First-principles data

When the reaction AlHCl* → AlCl* + H* on Al/Ir-terminated IrAl(110) is calculated with r²SCAN+rVV10//rev-vdW-DF2 (remark: this method puts whole depositions too far uphill; a bond is so stretched that an adsorbate may be little more than its pieces), the reaction energy with each species adsorbed separately is -0.10 eV.
We ran RPBE//rev-vdW-DF2 on the reaction Mo(NH)Br3* → Mo(NH)Br2* + Br* on Mo/N-terminated β-Mo2N(001) (remark: this method puts whole depositions too far uphill; the program warned about an electronic state) and found that its reaction energy with each species adsorbed separately is 0.14 eV.
We ran rev-vdW-DF2 on the dissociation of adsorbed CHOH into adsorbed COH and H on the Co/Si-terminated CoSi(100) surface (remark: not checked against measurements) and found that its reaction energy with each species adsorbed separately is 0.52 eV.
When the reaction [C2H3O2]* + Ru(tmm)(CO)3 → [C2H3O2]Ru(tmm)(CO)2* + CO (Ru(tmm)(CO)3 = tricarbonyl(trimethylenemethane)ruthenium) at a full inhibitor layer of acetic acid (bound by AcOH → C2H3O2* + ½ H2; 7.6 per nm²), less one molecule per cell, on clean Ru(0001) (1.57 nm² supercell) is calculated with r²SCAN+rVV10 (remark: not checked against measurements), the reaction energy with the products still adsorbed, referenced to the separated reactants is 1.46 eV and the overall reaction energy, separated reactants to separated products is 1.53 eV.
We ran optB88-vdW//r²SCAN+rVV10 on the reaction N-H* + SiMe3(NMe2) → N-SiMe3* + HNMe2 (SiMe3(NMe2) = (dimethylamino)trimethylsilane) on (NH2 + H)/Si(100)-(2×1) (1 NH2 and 1 H per dimer, all NH2 on the same side of the row) (1.18 nm² supercell) (remark: not checked against measurements) and found that its reaction energy with the products still adsorbed, referenced to the separated reactants is -0.90 eV, its overall reaction energy, separated reactants to separated products is -0.40 eV and its product desorption energy is 0.51 eV.
We ran rev-vdW-DF2 on the reaction CH2CCH* → CH2* + CHC* on Si-terminated IrSi(011) (axes b < a < c) (remark: not checked against measurements) and found that its reaction energy with each species adsorbed separately is 0.44 eV.
When the reaction [C4H4N]* + MoO2Cl2 → Cl* + [C4H4N]MoO2Cl* at a full inhibitor layer of pyrrole (bound by pyrrole → C4H4N* + ½ H2; 3.9 per nm²) on bare TiN(100) (1.78 nm² cell) is calculated with rev-vdW-DF2//r²SCAN+rVV10 (remark: not checked against measurements; other bonds change too), the reaction energy with the products still adsorbed, referenced to the separated reactants is -1.40 eV.
We ran rev-vdW-DF2//r²SCAN+rVV10 on the reaction HfCpCl3 → Hf(C5H5)Cl2* + Cl* (HfCpCl3 = trichloro(cyclopentadienyl)hafnium) on amorphous WO3 with 4.1 OH per nm² (a model of tungsten's native oxide) (1.46 nm² cell) (remark: not checked against measurements; one patch of a glass that a learned potential made) and found that its reaction energy with the products still adsorbed, referenced to the separated reactants is 0.02 eV.
When the reaction WF6 → WF5* + F* at a full inhibitor layer of aniline (bound by aniline + OH* → C6H6N* + H2O; 4.5 per nm²), less one molecule per cell, on OH-terminated amorphous Al2O3 (7.2 OH nm⁻²) (1.11 nm² supercell) is calculated with rev-vdW-DF2//r²SCAN+rVV10 (remark: not checked against measurements; one patch of a glass that a learned potential made; the slab has a lower form), the reaction energy with the products still adsorbed, referenced to the separated reactants is -0.13 eV.
We ran RPBE//rev-vdW-DF2 on the CH2CO* fragmentation step giving CH2* + CO* on an Mo(321) slab (remark: not checked against measurements) and found that its reaction energy with each species adsorbed separately is -0.14 eV.
We ran HSE06-D3(BJ)//r²SCAN+rVV10 on the ligand transfer O* + SOCl2 → O-SOCl* + Cl*, which hands Cl to a top In atom (originally bonded to 5 O) on bare bixbyite In2O3(111) (1.78 nm² cell) (remark: not checked against measurements; the ligand ends on another atom) and found that its reaction energy relative to the separated reactants is -2.71 eV and its energy of reaction at the most stable site found, referenced to the separated reactants is -3.00 eV.
When the reaction O-H* + O-BCl2* → (O)2BCl* + HCl (later ligand exchange; following O-H* + BCl3 → O-BCl2* + HCl; the grafted B is bonded to one O of the surface) on α-cristobalite SiO2(101) with 4.9 single silanols per nm² (1.63 nm² cell) is calculated with rev-vdW-DF2//r²SCAN+rVV10 (remark: not checked against measurements), the net reaction energy to the desorbed, separated products is 0.44 eV, the reaction energy to the adsorbed products, before desorption is 0.10 eV and the E_des of the gaseous product is 0.35 eV.
We ran rev-vdW-DF2//r²SCAN+rVV10 on the reaction O-H* + Ru(EtCp)2 → O-Ru(EtCp)* + EtCpH (Ru(EtCp)2 = bis(ethylcyclopentadienyl)ruthenium) on hydroxylated m-ZrO2(-111) surface (4.5 bridging OH/nm²) (1.33 nm² supercell) (remark: not checked against measurements) and found that its reaction energy with the products still adsorbed, referenced to the separated reactants is 0.38 eV, its overall reaction energy, separated reactants to separated products is 1.92 eV, its net reaction energy with reactants and products at infinite separation and the surface annealed is 1.35 eV and its product desorption energy is 1.54 eV.
We ran RPBE//rev-vdW-DF2 on the reaction CH3CH2CH* → CH3CH2C* + H* on Ni/Si-terminated NiSi(111) (remark: not checked against measurements) and found that its reaction energy with each species adsorbed separately is 0.10 eV.
We ran RPBE//rev-vdW-DF2 on splitting of CH2NH* into CH2* + NH* on the mixed aluminum/scandium-terminated Al3Sc(111) surface (remark: not checked against measurements) and found that its reaction energy with each species adsorbed separately is -1.01 eV.
When H abstraction from H2O2* by Me-amd* yielding OOH* and HMe-amd* on the (111) surface of iridium (HMe-amd: N,N'-dimethylacetamidine, Me-amd: N,N'-dimethylacetamidinate) is calculated with rev-vdW-DF2 (remark: not checked against measurements), the reaction energy with each species adsorbed separately is 0.10 eV.
When the reaction MoCl4* + SiCl3* → MoCl3* + SiCl4* on Si-terminated hexagonal MoSi2(10-11) is calculated with RPBE//rev-vdW-DF2 (remark: this method puts whole depositions too far uphill; the surface itself rearranges), the reaction energy with each species adsorbed separately is -0.56 eV.
When the etch step HBr(g) → Br (on 1 Ti) + H (on 1 O) (HBr splitting its H-Br bond, starting over Ti and O) on bare rutile TiO2(110) (1.15 nm² cell) is calculated with HSE06-D3(BJ)//r²SCAN+rVV10 (remark: not checked against measurements; sensitive to the slab's thickness), the reaction energy relative to the separated reactants is -1.72 eV.
We ran rev-vdW-DF2//r²SCAN+rVV10 on the etch step Cl2(g) → 2 Cl (each on 2 Cu) (Cl2 breaking its Cl-Cl bond) on clean Cu(110) (1.08 nm² surface cell) (remark: not checked against measurements) and found that its reaction energy relative to the separated reactants is -4.39 eV.
When the reaction Co(CH3C(O)CHC(CH2)O)(acac)2* → Co(acac)2* + CH3C(O)CHC(CH2)O* on Si-terminated CoSi2(111) (acac: acetylacetonate) is calculated with rev-vdW-DF2 (remark: this method puts whole depositions too far uphill), the reaction energy with each species adsorbed separately is -0.67 eV.
We ran r²SCAN+rVV10//rev-vdW-DF2 on the surface reaction CH3N(C)CH3(ads) + O(ads) → CH3N(C)CH2(ads) + OH(ads) on W(110) (remark: not checked against measurements) and found that its reaction energy with each species adsorbed separately is 0.96 eV.
We ran HSE06-D3(BJ)//r²SCAN+rVV10 on the reaction Ru(EtCp)(NC4H4) → RuC11H13N(H)* (in which the surface's O-H bond parts, with what it took from the surface in brackets; Ru(EtCp)(NC4H4) = (ethylcyclopentadienyl)(pyrrolyl)ruthenium) on amorphous MoO3 with 4.1 OH per nm² (a model of molybdenum's native oxide) (1.46 nm² cell) (remark: not checked against measurements; its electronic state is in doubt; one patch of a glass that a learned potential made) and found that its reaction energy with the products still adsorbed, referenced to the separated reactants is -1.73 eV.
When SiH2OCH(CH3)2(a) → SiHOCH(CH3)2(a) + H(a) on the Si-terminated (111) face of TiSi2, Strukturbericht C54 is calculated with r²SCAN+rVV10//rev-vdW-DF2 (remark: not checked against measurements), the reaction energy with each species adsorbed separately is -0.11 eV.
We ran r²SCAN+rVV10//rev-vdW-DF2 on the dissociation of adsorbed AlHI2 into adsorbed AlI2 and H on the Al/Co-terminated CoAl(110) surface (remark: this method puts whole depositions too far uphill; an adsorbate has partly split; a bond is so stretched that an adsorbate may be little more than its pieces; the slab's lower magnetic state isn't used) and found that its reaction energy with each species adsorbed separately is -0.51 eV.
We ran rev-vdW-DF2//r²SCAN+rVV10 on the reaction N-H* + N-Hf(NMe2)3* → (N)2Hf(NMe2)2* + HNMe2 (later ligand exchange; following N-H* + Hf(NMe2)4 → N-Hf(NMe2)3* + HNMe2; the grafted Hf is bonded to one NH and one NH2 of the surface) on β-Si3N4(0001), surface coverage 6.0 NH2 nm⁻² and 6.0 NH nm⁻² (1.50 nm² surface cell) (remark: not checked against measurements) and found that its net reaction energy to the desorbed, separated products is 0.71 eV, its best-site reaction energy, products separated is 0.30 eV, its reaction energy to the adsorbed products, before desorption is 0.04 eV and its E_des of the gaseous product is 0.67 eV.
We ran r²SCAN on r²SCAN+rVV10 geometries on the reaction Si-H + NH3 → Si-NH2 + H2 of one molecule with one Si-H bond in hydrogenated amorphous silicon nitride (a-SiN:H, 20 at.% H, Si44N62H26 supercell) (on average for 3 bonds taken as representative) (remark: the same calculation in r2SCAN+rVV10 missed its lab check on reaction energies; the glass is a bond-switching model; at some sites it includes a lasting rearrangement of the glass) and found that its overall reaction energy from the separated molecule and glass to the reacted glass and gaseous by-product (negative if exothermic) is -0.25 eV.
We ran optB88-vdW//r²SCAN+rVV10 on the reaction [C2H5O]* + MoCl5 → Cl* + [C2H5O]MoCl4 at a full inhibitor layer of ethanol (bound by EtOH + OH* → C2H5O* + H2O; 4.7 per nm²) on OH-terminated amorphous Ta2O5 (4.7 OH nm⁻²) (1.27 nm² supercell) (remark: not checked against measurements; in the adsorbed product the ligand only bridges to the surface; one patch of a glass that a learned potential made; the slab has a lower form) and found that its reaction energy with the products still adsorbed, referenced to the separated reactants is -1.36 eV.
We ran rev-vdW-DF2 on r²SCAN+rVV10 geometries on the reaction Si-H + HF → Si-F + H2 of one molecule with one Si-H bond in hydrogenated amorphous silicon carbide (SiC:H) with 42% H (modelled as Si40C44H60) (lowest found in a search over such bonds) (remark: the same calculation in r2SCAN+rVV10 missed its lab check on reaction energies; the glass is a bond-switching model) and found that its overall reaction energy from the separated molecule and glass to the reacted glass and gaseous by-product (negative if exothermic) is -1.44 eV.
When the surface reaction CH3N(C)CH2C(ads) + O(ads) → CH3N(C)CHC(ads) + OH(ads) on Ni(111) is calculated with rev-vdW-DF2 (remark: not checked against measurements), the reaction energy with each species adsorbed separately is 0.20 eV.
When the reaction Ti(N(CH3)2)3(Cp)* → Ti(CH3NCH2)(N(CH3)2)2(Cp)* + H* on Al-terminated Al3Ti(110) is calculated with RPBE//rev-vdW-DF2 (remark: this method puts whole depositions too far uphill), the reaction energy with each species adsorbed separately is 1.06 eV.
When splitting of CHCHC* into CHC* + CH* on the mixed hafnium/nitrogen-terminated HfN(100) surface is calculated with r²SCAN+rVV10//rev-vdW-DF2 (remark: not checked against measurements; the program warned about an electronic state), the reaction energy with each species adsorbed separately is 0.82 eV.
When the reaction Ru(EtCp)2* → Ru(cyclo[C(CHCH3)CHCHCHCH])(EtCp)* + H* on Ru/Si-terminated CsCl-type RuSi(110) is calculated with optB88-vdW//rev-vdW-DF2 (remark: this method puts whole depositions too far uphill), the reaction energy with each species adsorbed separately is 0.39 eV.